Simulation summary

- rock-salt PbSe [Fm-3m], C on Pb's site: G0W0 from r²SCAN + r²SCAN+rVV10 relaxation energies (remark: a lower state may be missing; spin-orbit coupling matters here, and is left out; not converged with the cell's size; not checked against measurements) ε(2+/1+) − E_v 0.73 eV
- W(110) without adsorbates, one impact of a neutral 50 eV Ar atom, normal incidence, impact parameters 1.57 Å and 1.69 Å to two topmost W atoms, T = 0 K: RPBE molecular dynamics (remark: not checked against measurements; one trajectory, not a mean) maximum depth d_max of Ar below the topmost host atom (negative above it) 0.84 Å, max. target-atom recoil energy 14.03 eV
- Rh(C5H5) fragments adsorbed on Rh(100), 1.82 nm² surface supercell: rev-vdW-DF2 (remark: not checked against measurements; lies above a mixture of thinner and denser layers in rev-vdW-DF2) E_form per adsorbate (mean, 2.2 nm⁻², reference states Rh(s), CH₄(g), H₂(g)) 4.51 eV
- hydroxylated α-Al2O3(0001), with 5.1 terminal OH and 5.1 bridging OH per nm², surface O atom (bonded to 3 Al; accepting an H bond from O; 2.4 Å below the adsorbate-free surface's top heavy atom) beside intact adsorbed pyridine, coverage 0.73 per nm²: HSE06 ΔSCF on r²SCAN+rVV10 geometries (remark: a bond of the surface opens) O 1s binding energy (referenced to the vacuum level of the adsorbate-free surface, calibrated to one measured line) 536.43 eV, O 1s binding energy shift relative to the substrate peak -0.06 eV